* a-In–Ga–Zn–O with cation ratio In:Ga:Zn = 2:1:3, Zn atom (bonded to 4 O; 3.75 Å from the defect) at an O vacancy holding two H (charge +2; as one H on metal and a hydroxyl; the missing O was bonded to 2 In and 2 Zn; nearest metals In at 2.1 Å, In at 2.2 Å, Zn at 2.6 Å, Zn at 3.1 Å and Zn at 3.2 Å): DFT (r2SCAN) (remark: not checked against measurements; a learned potential made the glass; without the cell's charged background, about 0.2 eV higher per unit of positive charge; with the core hole its sign may differ) initial-state Zn 1s binding energy relative to the average for zinc in the defect-free film 0.11 eV, initial-state contribution to the Zn 1s binding energy shift, referenced to the same atom with no defect present 0.12 eV
* amorphous oxide of Ga and Zn in the atomic ratio 1:1, Zn atom (bonded to 4 O and 1 H; to 4 O without the defect; 1.82 Å from the defect) at interstitial H (charge -1; as H on metal; nearest metals Zn at 1.7 Å, Zn at 1.8 Å, Ga at 3.0 Å, Ga at 3.1 Å and Ga at 3.1 Å): DFT (r2SCAN) (remark: not checked against measurements; a learned potential made the glass; usually not the lowest form at this charge; without the cell's charged background, about 0.2 eV higher per unit of positive charge; with the core hole its sign may differ) initial-state Zn 1s binding energy relative to the average for zinc in the defect-free film -0.12 eV, initial-state contribution to the Zn 1s binding energy shift, referenced to the same atom with no defect present -0.19 eV
* amorphous oxide of Ga and Zn in the atomic ratio 1:5, Zn atom (bonded to 5 O; 4.00 Å from the defect) at an O vacancy (charge +2; the missing O was bonded to 1 Ga and 2 Zn; nearest metals Ga at 2.4 Å, Zn at 2.7 Å, Zn at 2.7 Å, Zn at 2.7 Å and Zn at 2.8 Å): DFT (r2SCAN) (remark: not checked against measurements; a learned potential made the glass; without the cell's charged background, about 0.2 eV higher per unit of positive charge; with the core hole its sign may differ) initial-state Zn 1s binding energy relative to the average for zinc in the defect-free film 0.14 eV, initial-state contribution to the Zn 1s binding energy shift, referenced to the same atom with no defect present 0.09 eV
* a-In–Ga–Zn–O with cation ratio In:Ga:Zn = 1:3:2, Zn atom (bonded to 5 O; 2.88 Å from the defect) at interstitial H (charge +1; as a hydroxyl; nearest metals Zn at 2.3 Å, In at 2.6 Å, Ga at 2.8 Å, Zn at 2.9 Å and Ga at 2.9 Å): DFT (r2SCAN) (remark: not checked against measurements; a learned potential made the glass; includes a lasting rearrangement of the glass; without the cell's charged background, about 0.2 eV higher per unit of positive charge; with the core hole its sign may differ) initial-state Zn 1s binding energy relative to the average for zinc in the defect-free film -0.68 eV, initial-state contribution to the Zn 1s binding energy shift, referenced to the same atom with no defect present -0.05 eV
* amorphous oxide of In and Zn in the atomic ratio 1:3, Zn atom (bonded to 4 O; 3.05 Å from the defect) at interstitial H (charge +1; as a hydroxyl; nearest metals Zn at 2.4 Å, Zn at 2.5 Å, Zn at 2.7 Å, In at 2.8 Å and Zn at 3.0 Å): DFT (r2SCAN) (remark: not checked against measurements; a learned potential made the glass; without the cell's charged background, about 0.2 eV higher per unit of positive charge; with the core hole its sign may differ) initial-state Zn 1s binding energy relative to the average for zinc in the defect-free film -0.20 eV, initial-state contribution to the Zn 1s binding energy shift, referenced to the same atom with no defect present 0.08 eV
* amorphous oxide of Ga and Zn in the atomic ratio 1:2, Zn atom (bonded to 4 O; 3.91 Å from the defect) at interstitial H (charge -1; as a hydroxyl; nearest metals Zn at 2.4 Å, Zn at 2.5 Å, Zn at 2.6 Å, Zn at 2.6 Å and Ga at 3.2 Å): DFT (r2SCAN) (remark: not checked against measurements; a learned potential made the glass; metals trap two of the electrons, and in HSE06 such forms are almost never as stable as charge +1; includes a lasting rearrangement of the glass; without the cell's charged background, about 0.2 eV higher per unit of positive charge; with the core hole its sign may differ) initial-state Zn 1s binding energy relative to the average for zinc in the defect-free film 0.12 eV, initial-state contribution to the Zn 1s binding energy shift, referenced to the same atom with no defect present -0.02 eV
* amorphous In-Ga-Zn oxide (In:Ga:Zn = 1:1:2), Zn atom (bonded to 5 O; 3.77 Å from the defect) at interstitial H (charge -1; as H on metal; nearest metals Zn at 1.6 Å, Zn at 1.9 Å, Ga at 2.5 Å, Zn at 2.6 Å and Ga at 3.0 Å): DFT (r2SCAN) (remark: not checked against measurements; a learned potential made the glass; usually not the lowest form at this charge; without the cell's charged background, about 0.2 eV higher per unit of positive charge; with the core hole its sign may differ) initial-state Zn 1s binding energy relative to the average for zinc in the defect-free film -0.39 eV, initial-state contribution to the Zn 1s binding energy shift, referenced to the same atom with no defect present -0.09 eV
* amorphous In-Zn oxide (In:Zn = 1:1), Zn atom (bonded to 4 O; 3.09 Å from the defect) at an O vacancy holding one H (charge -1; as H on metal; the missing O was bonded to 1 In and 2 Zn; nearest metals Zn at 1.7 Å, In at 1.9 Å, Zn at 2.0 Å, Zn at 3.1 Å and Zn at 3.4 Å): DFT (r2SCAN) (remark: not checked against measurements; a learned potential made the glass; it may ionize in a larger cell; metals trap two of the electrons, and in HSE06 such forms are almost never as stable as charge +1; without the cell's charged background, about 0.2 eV higher per unit of positive charge; with the core hole its sign may differ) initial-state Zn 1s binding energy relative to the average for zinc in the defect-free film 0.05 eV, initial-state contribution to the Zn 1s binding energy shift, referenced to the same atom with no defect present 0.02 eV
* a-In–Ga–Zn–O with cation ratio In:Ga:Zn = 1:3:6, Zn atom (bonded to 5 O; to 4 O without the defect; 3.68 Å from the defect) at an O vacancy holding one H (charge -1; as H on metal; the missing O was bonded to 1 Ga and 2 Zn; nearest metals Ga at 1.8 Å, Zn at 1.9 Å, Zn at 2.5 Å, Ga at 2.9 Å and Zn at 3.4 Å): DFT (r2SCAN) (remark: not checked against measurements; a learned potential made the glass; it may ionize in a larger cell; metals trap two of the electrons, and in HSE06 such forms are almost never as stable as charge +1; without the cell's charged background, about 0.2 eV higher per unit of positive charge; with the core hole its sign may differ) initial-state Zn 1s binding energy relative to the average for zinc in the defect-free film -0.16 eV, initial-state contribution to the Zn 1s binding energy shift, referenced to the same atom with no defect present -0.50 eV
* a-In–Ga–Zn–O with cation ratio In:Ga:Zn = 5:1:6, Zn atom (bonded to 4 O; 2.00 Å from the defect) at an O vacancy (charge +2; the missing O was bonded to 4 Zn; nearest metals Zn at 2.0 Å, Zn at 2.1 Å, Zn at 2.1 Å, Zn at 2.3 Å and Ga at 3.3 Å): DFT (r2SCAN) (remark: not checked against measurements; a learned potential made the glass; without the cell's charged background, about 0.2 eV higher per unit of positive charge; with the core hole its sign may differ) initial-state Zn 1s binding energy relative to the average for zinc in the defect-free film 0.48 eV, initial-state contribution to the Zn 1s binding energy shift, referenced to the same atom with no defect present 0.65 eV
* amorphous oxide of In and Zn in the atomic ratio 1:5, Zn atom (bonded to 4 O; 2.89 Å from the defect) at interstitial H (charge +1; as a hydroxyl; nearest metals In at 2.5 Å, Zn at 2.5 Å, Zn at 2.6 Å, Zn at 2.8 Å and Zn at 2.8 Å): DFT (r2SCAN) (remark: not checked against measurements; a learned potential made the glass; includes a lasting rearrangement of the glass; without the cell's charged background, about 0.2 eV higher per unit of positive charge; with the core hole its sign may differ) initial-state Zn 1s binding energy relative to the average for zinc in the defect-free film -0.28 eV, initial-state contribution to the Zn 1s binding energy shift, referenced to the same atom with no defect present 0.07 eV
* a-In–Ga–Zn–O with cation ratio In:Ga:Zn = 1:1:4, Zn atom (bonded to 4 O; 2.71 Å from the defect) at an O vacancy with one H 4.2 Å away (charge -1; as H on metal; the missing O was bonded to 4 Zn; the metals nearest to the vacant site are Zn at 1.5 Å, Zn at 1.7 Å, In at 2.1 Å, Zn at 2.7 Å and Zn at 3.3 Å): DFT (r2SCAN) (remark: not checked against measurements; a learned potential made the glass; it may ionize in a larger cell; metals trap two of the electrons, and in HSE06 such forms are almost never as stable as charge +1; without the cell's charged background, about 0.2 eV higher per unit of positive charge; with the core hole its sign may differ) initial-state Zn 1s binding energy relative to the average for zinc in the defect-free film -0.03 eV, initial-state contribution to the Zn 1s binding energy shift, referenced to the same atom with no defect present 0.07 eV
* a-InGaZnO4 (cooling rate 270 K/ps), Zn atom (bonded to 4 O; 3.59 Å from the defect) at an O vacancy (charge +2; the missing O was bonded to 1 In, 1 Ga and 1 Zn; nearest metals Zn at 1.9 Å, In at 2.2 Å, Zn at 2.5 Å, Ga at 3.1 Å and Zn at 3.4 Å): DFT (r2SCAN) (remark: not checked against measurements; a learned potential made the glass; includes a lasting rearrangement of the glass; without the cell's charged background, about 0.2 eV higher per unit of positive charge; with the core hole its sign may differ) initial-state Zn 1s binding energy relative to the average for zinc in the defect-free film 0.30 eV, initial-state contribution to the Zn 1s binding energy shift, referenced to the same atom with no defect present 0.28 eV
* a-In–Ga–Zn–O with cation ratio In:Ga:Zn = 1:4:1, Zn atom (bonded to 4 O; to 5 O without the defect; 3.51 Å from the defect) at an O vacancy (charge +2; the missing O was bonded to 2 Ga and 1 Zn; nearest metals Zn at 2.0 Å, Ga at 2.4 Å, Ga at 3.0 Å, Zn at 3.5 Å and In at 3.6 Å): DFT (r2SCAN) (remark: not checked against measurements; a learned potential made the glass; without the cell's charged background, about 0.2 eV higher per unit of positive charge; with the core hole its sign may differ) initial-state Zn 1s binding energy relative to the average for zinc in the defect-free film 0.39 eV, initial-state contribution to the Zn 1s binding energy shift, referenced to the same atom with no defect present 0.20 eV